r2SCAN+rVV10 with HSE06 band edges + a hydrogenic model with r2SCAN's band mass run on 2H-molybdenum(IV) telluride (space group No. 194), interstitial K (remark: a lower state may be missing) finished: trap level E_t − E_v (+1/0) = 1.16 eV, donor ionization energy (+1/0) = 0.03 eV
r2SCAN run on β-gallia (space group No. 12), complex formed by Ca on the Ga site and the Ga vacancy, 4-fold O-coordinated Ga site (mean distance 1.84 Å) and 6-fold O-coordinated Ga site (mean distance 2.00 Å), total magnetic moment 2 μB for q = 0 and 1 μB for q = -1 (remark: the same atoms are lower as another defect; the spin is unsure; this method missed its lab check) finished: acceptor ionization energy (0/-1) = 0.90 eV, trap depth E_c − E_t (0/-1) = 2.12 eV
r2SCAN with HSE06 band edges run on hexagonal lanthanum(III) oxide (space group No. 164), Fe on the La site (remark: less sure for a partly filled d or f shell; r2SCAN misplaces the host's 4f levels; a charge may not be stable; the host's gap may be too narrow; this method missed its lab check) finished: trap level E_t − E_v (-2/-3) = 5.02 eV, trap depth E_c − E_t (-2/-3) = 0.26 eV
r2SCAN run on hafnium(IV) silicate (HfSiO₄) (space group No. 141), complex formed by B on the Si site and N on the O site, lowest-energy configuration for each charge state (remark: the pair may not be bound; not checked against measurements) finished: trap level E_t − E_v (-1/-2) = 2.70 eV, pressure derivative of the (-1/-2) level position above the valence-band maximum = 13 meV/GPa, d[E_C − ε(-1/-2)]/dP = 11 meV/GPa
DD-RSH-CAM run on CuAu-I GaAlAs₂, Sr on the Al site, ordered alloy (remark: a lower state may be missing; a charge may not be stable; this method missed its lab check) finished: trap level E_t − E_v (+1/0) = 0.02 eV, donor ionization energy (+1/0) = 1.99 eV
HSE06 run on zinc-blende GeSi, Ce on the Ge site (remark: a charge may not be stable; not converged with the cell's size; less sure for a partly filled d or f shell; not checked against measurements) finished: trap level E_t − E_v (+1/0) = 0.35 eV, donor ionization energy (+1/0) = 0.74 eV, acceptor ionization energy (0/-1) = 0.39 eV, trap depth E_c − E_t (0/-1) = 0.71 eV
DD-r2SCAN run on carbon (C) (space group No. 227), complex formed by a substitutional B dopant and a substitutional Ge dopant, lowest-energy configuration for each charge state (remark: the pair may not be bound) finished: acceptor ionization energy (0/-1) = 1.71 eV, pressure derivative of the (0/-1) level position above the valence-band maximum = 2 meV/GPa, d[E_C − ε(0/-1)]/dP = 3 meV/GPa
r2SCAN run on zinc-blende GaP (space group F-43m), interstitial H, net spin 1 μB at charge 0 and 0 μB at charge -1, in a metastable form at charge -1 (remark: one charge is never the lowest (negative U); this method missed its lab check) finished: acceptor ionization energy (0/-1) = 1.33 eV, trap depth E_c − E_t (0/-1) = 0.52 eV